Bi4 Se1 Te5(010) [#12] (t_film = 8.7 Å) was studied in DFT (LDA) (remark: doubtful: the gap is so narrow that the bands may be crossed or inverted), where its calculated energy band gap equals 0.1 eV.

Within DFT-HSE06, Ge2 Hf1 O8 Sn1(100) [#44] (t_film = 9.8 Å) is found to have an E_vac − E_VBM of 8.2 eV.